According to LAK on r²SCAN geometries, a Ga atom (bonded to 4 O; 3.85 Å from the defect) at an O vacancy (charge 0; the missing O was bonded to 2 In and 1 Zn; nearest metals In at 1.7 Å, In at 2.2 Å, Zn at 2.4 Å, In at 3.0 Å and In at 3.1 Å) in amorphous In-Ga-Zn-O (In:Ga:Zn = 2:1:3) (remark: such values missed their lab check; a learned potential made the glass) has a quadrupole coupling C_Q of ⁷¹Ga of 11.8 MHz. According to HSE06 on r²SCAN geometries, a Ga atom (bonded to 4 O at 1.83 to 1.96 Å) in amorphous Ga$_2$O$_3$ (defect-free, quenched sample 5) (remark: such values missed their lab check; a learned potential made the glass) has a quadrupole coupling C_Q of ⁷¹Ga of 23.3 MHz. According to LAK on r²SCAN geometries, a Ga atom (bonded to 5 O; 3.92 Å from the defect) at interstitial H (charge +1; as a hydroxyl; nearest metals Ga at 2.3 Å, Ga at 2.5 Å, Ga at 2.5 Å, Ga at 2.7 Å and Ga at 3.2 Å) in indium gallium oxide (amorphous, 1 In per 5 Ga) (remark: such values missed their lab check; a learned potential made the glass; the sign means little, as η is near 1) has a quadrupole coupling C_Q of ⁷¹Ga of -7.7 MHz. At the HSE06 on r²SCAN geometries level, a Ga atom (bonded to 4 O; 3.49 Å from the defect) at interstitial H (charge -1; as H on metal; nearest metals Zn at 1.8 Å, In at 1.8 Å, In at 2.7 Å, Zn at 3.3 Å and Zn at 3.3 Å) in amorphous In-Ga-Zn-O (In:Ga:Zn = 3:2:1) (remark: such values missed their lab check; a learned potential made the glass; usually not the lowest form at this charge) shows a quadrupole coupling C_Q of ⁷¹Ga of 15.8 MHz. At the DFT (r2SCAN) level, a Ga atom (bonded to 6 O; 3.69 Å from the defect) at interstitial H (charge -1; as a hydroxyl; nearest metals Ga at 2.4 Å, Ga at 2.5 Å, Ga at 2.6 Å, Ga at 3.1 Å and Ga at 3.2 Å) in gallium zinc oxide (amorphous, 5 Ga per 1 Zn) (remark: such values missed their lab check; a learned potential made the glass; metals trap two of the electrons; includes a lasting rearrangement of the glass) shows a quadrupole coupling C_Q of ⁷¹Ga of 19.9 MHz and a field-gradient asymmetry η of 0.29. At the LAK on r²SCAN geometries level, a Ga atom (bonded to 5 O; 3.07 Å from the defect) at an O vacancy with one H 2.8 Å away (charge -1; as H on metal; the missing O was bonded to 2 In and 2 Ga; the metals nearest to the vacant site are In at 1.8 Å, Ga at 1.9 Å, In at 2.2 Å, Ga at 2.5 Å and Ga at 3.6 Å) in indium gallium oxide (amorphous, 2 In per 1 Ga) (remark: such values missed their lab check; a learned potential made the glass; metals trap two of the electrons, and in HSE06 such forms are almost never as stable as charge +1; includes a lasting rearrangement of the glass) shows a quadrupole coupling C_Q of ⁷¹Ga of -12.4 MHz. According to LAK on r²SCAN geometries, a Ga atom (bonded to 4 O; 3.98 Å from the defect) at an O vacancy (charge 0; the missing O was bonded to 4 Zn; nearest metals Zn at 1.4 Å, Zn at 1.4 Å, Zn at 1.7 Å, Zn at 3.1 Å and Zn at 3.4 Å) in gallium zinc oxide (amorphous, 1 Ga per 2 Zn) (remark: such values missed their lab check; a learned potential made the glass) has a quadrupole coupling C_Q of ⁷¹Ga of -11.8 MHz. According to HSE06 on r²SCAN geometries, a Ga atom (bonded to 4 O; 3.32 Å from the defect) at an O vacancy (charge +2; the missing O was bonded to 1 In, 2 Ga and 1 Zn; nearest metals Zn at 2.2 Å, Ga at 2.3 Å, Ga at 2.3 Å, In at 2.5 Å and Ga at 3.3 Å) in amorphous In-Ga-Zn-O (In:Ga:Zn = 2:3:1) (remark: such values missed their lab check; a learned potential made the glass; includes a lasting rearrangement of the glass; the sign means little, as η is near 1) has a quadrupole coupling C_Q of ⁷¹Ga of -16.1 MHz. According to DFT (r2SCAN), a Ga atom (bonded to 4 O; 2.88 Å from the defect) at interstitial H (charge -1; as a hydroxyl; nearest metals Ga at 2.2 Å, Zn at 2.4 Å, Zn at 2.5 Å, Ga at 2.5 Å and Zn at 2.6 Å) in amorphous In-Ga-Zn-O (In:Ga:Zn = 1:2:1) (remark: such values missed their lab check; a learned potential made the glass; metals trap two of the electrons, and in HSE06 such forms are almost never as stable as charge +1; includes a lasting rearrangement of the glass) has a quadrupole coupling C_Q of ⁷¹Ga of 20.6 MHz and a field-gradient asymmetry η of 0.53. According to DFT (r2SCAN), a Ga atom (with a share of the trapped electrons; neighbours O at 1.84, 1.89 and 1.94 Å; nearest metal Ga at 2.47 Å; 4.33 Å from the defect) at interstitial H (charge -1; as a hydroxyl; nearest metals Zn at 2.4 Å, Zn at 2.5 Å, Ga at 2.6 Å, Zn at 2.7 Å and Ga at 2.9 Å) in amorphous Ga-Zn oxide (Ga:Zn = 1:1) (remark: such values missed their lab check; a learned potential made the glass; metals trap two of the electrons) has a quadrupole coupling C_Q of ⁷¹Ga of 24.5 MHz and a field-gradient asymmetry η of 0.58. At the DFT (r2SCAN) level, a Ga atom (bonded to 4 O; 3.21 Å from the defect) at an O vacancy with one H 2.2 Å away (charge -1; as H on metal; the missing O was bonded to 3 Ga; the metals nearest to the vacant site are Ga at 1.6 Å, Ga at 1.6 Å, Ga at 2.5 Å, Ga at 3.2 Å and Ga at 3.3 Å) in amorphous In-Ga-Zn-O (In:Ga:Zn = 1:3:2) (remark: such values missed their lab check; a learned potential made the glass; metals trap two of the electrons, and in HSE06 such forms are almost never as stable as charge +1) shows a quadrupole coupling C_Q of ⁷¹Ga of -21.2 MHz and a field-gradient asymmetry η of 0.25. At the HSE06 on r²SCAN geometries level, a Ga atom (bonded to 4 O at 1.79 to 2.00 Å) in amorphous In-Ga-Zn-O (In:Ga:Zn = 1:1:2) (defect-free, quenched sample 7) (remark: such values missed their lab check; a learned potential made the glass) shows a quadrupole coupling C_Q of ⁷¹Ga of 28.9 MHz.